DFT results

PET-MAD-S 1.6 (machine-learned potential) run on tetragonal CaGaSc in #129 (remark: without LO-TO splitting) finished: maximum zone-center phonon frequency (no LO-TO splitting) = 257 cm⁻¹
optB88-vdW run on trigonal As₂BaCaLi₂ in #164 finished: calculated direct band gap = 1.009 eV
MACE-MPA-0 (machine-learned potential) run on monoclinic O₇Si₂SrZr in #5 finished: formation energy = -3.21 eV/atom
BEEF-vdW run on Zr2Te3SeCl4 in Cm, +1.5% shear strain between [100] and [010] finished: E(ε) − E(0) = 0.461 meV per atom, shearing stress = 0.320 GPa
DFT-r2SCAN run on ZrO2 in P42/nmc finished: lattice parameter along the a axis = 3.603 Å, lattice constant c = 5.226 Å, crystallographic density D_x = 6.032 g/cc, mean NN distance = 2.077 Å, minimum distance from O to its nearest neighbors = 2.077 Å, first-shell O bond distance (max.) = 2.077 Å [expt.: a = 5.11 Å (tetragonal, face-centred fluorite-type cell), density = 6.09 g/cm³ (tetragonal, ceramic, Y2O3-stabilised)]
PET-OMat-S (machine-learned potential) run on tetragonal CoIn₂ in #140 finished: lowest optical-branch frequency at the BZ center (negative for an imaginary mode) = 60.25 cm⁻¹
GAM run on monoclinic Ge₃Se₆Sn₂ in #5 finished: formation energy = -0.18 eV/atom
DFT-PBEsol run on trigonal AsB₄N₂P in #156, under 3 GPa pressure (remark: without LO-TO splitting) finished: maximum zone-center phonon frequency (no LO-TO splitting) = 993 cm⁻¹
DFT-PBEsol run on monoclinic AsF₄Rb in #5 finished: volume per atom = 18.9 A^3/atom
rVV10 run on trigonal Se₄TaTe₂Zr₂ in #156 finished: elastic stiffness constant C33 = 47.03 GPa, elastic stiffness constant C44 = 13.11 GPa, ν_VRH = 0.245
HSE06+D3 run on monoclinic Al₂BrIS₂ in #8, [010], [100] shear strain component = +3.6% finished: lowest optical-branch frequency at the BZ center (negative for an imaginary mode) = 33.85 cm⁻¹
optB86b-vdW run on orthorhombic ZrS (zirconium monosulfide) in #63 finished: calculated band-gap energy = 0.00 eV [expt.: ZrS (NaCl type, Fm-3m): band gap = 0 eV (a metal, no gap)]
DFT-r2SCAN run on InGa3P2As2 in Pm, on the lattice of InGa3P2Sb2 finished: lowest optical-branch frequency at the BZ center (negative for an imaginary mode) = 57.12 cm⁻¹
DFT-PBEsol run on rhombohedral AgF₆Na in #148, +2% [11̄00] uniaxial strain finished: static relative permittivity = 4.5
r2SCAN+D3(BJ) run on Bi3SbSe6 in R3m finished: formation energy = -0.39 eV/atom
DFT-r2SCAN run on trigonal Al₃Au₂ in #164 finished: volume per atom = 17.6 A^3/atom
DFT-PBEsol run on RbK2LaCl6 in R3, +4.5% uniaxial strain along [0001] finished: E(ε) − E(0) = 2.189 meV per atom, σ_uniaxial (tensile > 0) = 0.460 GPa
PET-OMAD-S (machine-learned potential) run on tetragonal GeYZn₂ in #123, +0.8% biaxial strain parallel to (001) (remark: without LO-TO splitting) finished: maximum zone-center phonon frequency (no LO-TO splitting) = 221 cm⁻¹
DFT-r2SCAN run on rhombohedral Al₂CuNi in #160 finished: crystallographic density D_x = 5.604 g/cc, mean NN distance = 2.473 Å, lattice parameter along the a axis = 2.722 Å, lattice constant c = 24.42 Å, ⟨d_NN⟩ (Cu site, 12-fold coordination) = 2.626 Å
DFT-r2SCAN run on tetragonal FeMn₄Pd₃ in #123 finished: volume per atom = 14.6 A^3/atom
DFT-r2SCAN run on TiBiS2 in P-6m2, +1.8% shear strain between [11-20] and [0001] finished: lowest optical-branch frequency at the BZ center (negative for an imaginary mode) = 45.81 cm⁻¹
PET-MAD-S 1.6 (machine-learned potential) run on monoclinic Ag₄AuSn in #5, -1.2% [001] uniaxial strain finished: volume per atom = 18.3 A^3/atom
PBEsol+D3(BJ) run on tetragonal Ag₂GeTe₄Zn in #121 (remark: doubtful: it includes the strain energy of another functional's geometry) finished: formation energy = 0.01 eV/atom
MS2 run on hexagonal IrKO₂ in #194 finished: calculated band-gap energy = 1.87 eV